First-principles data

With SevenNet-l3i5 (machine-learned potential), we obtain for ordered Sn0.5Si0.125Ge0.375 [R3m] a formation energy per atom of 0.07 eV atom⁻¹.